Crystal, Space group, Case, Method, Remark, Result
SrCaTe4, P4/nbm, -, PBEsol, -, formation energy per atom -1.1 eV per atom
Pb₆SnS₇, "Immm, #71", "neutral Sn antisite on the Pb site (site 3 of 3), pure-element reservoirs, 28-atom supercell", PBEsol, doubtful: it relaxed to a cell whose proportions differ from the given one's by over 8%, defect formation enthalpy ΔHf 0.2 eV